{"compound": "TaScN2", "space_group": "P6_3/mmc", "method": "HSE06 + SOC", "hole effective mass along the heaviest direction [mₑ]": 1.1, "valence-band density-of-states effective mass [mₑ]": 0.11, "effective density of states at the valence band edge at room temperature [cm⁻³]": 9.4e+17}
{"compound": "Ni9YSi3", "space_group": "C2/m", "method": "r²SCAN", "g(EF) [per eV per atom]": 0.64}
{"compound": "Al2Ca3N4", "space_group": "P2_1/c", "method": "r2SCAN shifted to the HSE06 gap", "direct absorption onset at α = 1 μm⁻¹ [eV]": 3.72, "computed blueshift of the absorption onset from the bandgap [eV]": 0.30, "direct absorption onset at α = 10 μm⁻¹ [eV]": 4.04, "direct optical absorption coefficient α at λ = 589 nm [per μm]": 0.00, "theoretical maximum power conversion efficiency of a 0.5 μm thick solar cell from direct absorption [%]": 0.7}
{"compound": "Al4Si2O9HF3", "space_group": "Pc", "method": "r²SCAN", "electron band mass [mₑ]": 0.46}
{"compound": "ScPtAs", "space_group": "P-62m", "method": "r²SCAN", "g(EF) [per eV per atom]": 0.099}
{"compound": "AuNiMg2", "space_group": "P4/mmm", "method": "r²SCAN", "average volume per atom [Å3/atom]": 15.6}
{"compound": "Ga4InAg3Sr2", "space_group": "P-4m2", "method": "r²SCAN", "Ag 4d electron count per atom (filled states)": 9.7, "DOS-weighted average of E − EF over occupied Ag 4d states [eV]": -5.24, "In 5s electron count per atom (filled states)": 1.1, "DOS-weighted average of E − EF over occupied In 5s states [eV]": -6.02, "In 5p electron count per atom (filled states)": 2.3, "DOS-weighted average of E − EF over occupied In 5p states [eV]": -3.28}
{"compound": "GaVRu2", "space_group": "P4/mmm", "method": "r²SCAN", "Ga 4p electron count per atom (filled states)": 2.2, "DOS-weighted average of E − EF over occupied Ga 4p states [eV]": -4.35}
{"compound": "SnHfO3", "space_group": "R-3", "method": "r2SCAN+rVV10", "mean Hf Bader volume [Å3]": 9.9, "mean Sn Bader volume [Å3]": 27.4, "mean O Bader volume [Å3]": 15.4}
{"compound": "NiLa2Ge", "space_group": "P2_1/m", "method": "r²SCAN", "Vzz(Ni) [×10²¹ V/m²]": 8.41, "(Vxx − Vyy)/Vzz at the Ni site": 0.80, "Ni quadrupolar coupling constant CQ (absolute value) [MHz]": 33.0, "highest-frequency Ni NQR line [MHz]": 18.1, "Vzz(Ge) [×10²¹ V/m²]": -1.61, "(Vxx − Vyy)/Vzz at the Ge site": 0.92}
{"compound": "NiPd2Cu", "space_group": "P4/mmm", "method": "r²SCAN", "Ni local moment [Bohr magnetons]": 1.04, "Pd local moment [Bohr magnetons]": 0.23}
{"compound": "In4La", "space_group": "Imma", "method": "r²SCAN", "G [GPa]": 24.8, "Young's modulus E [GPa]": 64.6, "Poisson coefficient": 0.30, "theoretical density [g/cc]": 7.43, "bulk modulus under hydrostatic loading [GPa]": 53.7, "A^U": 0.27}